DFT results

Crystal  Case  Theory  Result
second transition state in the aqueous oxidation of the Ge-Ge bond of Ge(OGeH3)3-GeH3 (a cluster model of germanium under its native oxide) by H2O2  3 further explicit waters, etchant at 1 mol/L, multistep oxidation; at this point: Ge-O forms, Ge-Ge breaks, O-O breaks and H transfer  ωB97M-V/SMD//B3LYP-D4  Wiberg bond index of the Ge–Ge bond to the leaving group 0.70; IAO-derived charge of the germanium center 1.36 e; IAO partial charge of the leaving germanium atom 0.30 e
the first transition state in the aqueous oxidation of the Ge-Ge bond of GeH2(OH)-GeH3 (a cluster model of germanium) by peracetic acid with HF  3 further explicit waters, etchant at 1 mol/L, its parts already together, multistep oxidation; at this point: Ge-O forms and 2 H transfers  ωB97M-V/SMD//B3LYP-D4  Wiberg bond index of the Ge–Ge bond to the leaving group 0.97; IAO-derived charge of the germanium center 0.63 e; IAO partial charge of the leaving germanium atom 0.28 e; Wiberg index of the developing Ge···O bond 0.30
second transition state in the aqueous cleavage of the Ge-Ge bond of Ge(OH)3-GeH3 (a cluster model of germanium) by HF with H3O⁺  3 further explicit waters, etchant at 1 mol/L, its parts already together, associative path; at this point: Ge-Ge breaks and 2 H transfers  ωB97M-V/SMD//B3LYP-D4  Wiberg bond index of the Ge–Ge bond to the leaving group 0.07; IAO-derived charge of the germanium center 1.84 e; IAO partial charge of the leaving germanium atom -0.35 e